DFT results

PBEsol gives BaNb3O6 in R3m (+0.5% uniaxial strain along [0001]) a density of states N(E) averaged over approximately EF ± 0.2 eV of 0.357 states/eV per atom, an E(ε) − E(0) of 0.386 meV/atom and a σ_uniaxial (tensile > 0) of 1.786 GPa.

AM05 predicts that ScInO2Se in P2/m (at 15 GPa) has a calculated bandgap of 0.00 eV.

Stillinger-Weber (force field) gives ordered Cd0.5Zn0.5Se0.5Te0.25S0.25 in P3m1 a single-crystal elastic constant C44 of 28.59 GPa, a Hill-averaged Poisson ratio of 0.294, a longitudinal wave velocity of the polycrystalline aggregate of 4.495 km s⁻¹, a polycrystalline transverse sound velocity of 2.429 km s⁻¹ and an elastic-constant Debye temperature TD of 273.1 K.

GFN1-xTB (tight binding) predicts that InAl2PAs2 in Imm2 (+2.4% biaxial strain in the (010) plane) has a V/N of 23.5 Å^3/atom.